DFT results

We ran DFT-PBEsol on InAl2PAs2 in P3m1, no. 156 ([1-100] axis strained by -2.25%, remaining dimensions unchanged) and found that its mean distance to the nearest neighbour is 2.426 Å, its shortest distance from P to its first shell of neighbours is 2.366 Å and its longest distance from P to its first shell of neighbours is 2.427 Å. When ZrMoC in I41md, no. 109 (cell parameters taken from TiMoC) is calculated with DFT-PBEsol, the mean distance to the nearest neighbour is 2.040 Å and the mean distance from the Zr site to its 3 nearest neighbours is 2.135 Å. When RbLaS2 in R-3m, no. 166 (cell parameters taken from KLaS2) is calculated with DFT-PBEsol, the mean distance to the nearest neighbour is 2.956 Å and the mean distance from the Rb site to its 6 nearest neighbours is 3.250 Å. When NiCuGa in P3m1, no. 156 (cell parameters taken from NiCuAl) is calculated with DFT-PBEsol, the mean distance to the nearest neighbour is 2.458 Å and the mean distance from the Ga site to its 12 nearest neighbours is 2.579 Å. We ran DFT-PBEsol on zinc-blende BP in F-43m (-1.5% uniaxial strain along [110], other dimensions held) and found that its mean distance to the nearest neighbour is 1.942 Å, its shortest distance from P to its first shell of neighbours is 1.942 Å and its longest distance from P to its first shell of neighbours is 1.954 Å.